Simulation summary

* clean Cu(100), N atom (bonded to 5 Cu of the surface) of adsorbed atomic N, coverage 0.99 × 10¹⁴ cm⁻²: r2SCAN+rVV10 shortest N(adsorbate)–Cu(surface) bond length 1.89 Å, d$_{max}$(N–Cu_surf) 2.19 Å, height along the surface normal, measured from the adsorbate-free slab's topmost heavy atom 0.4 Å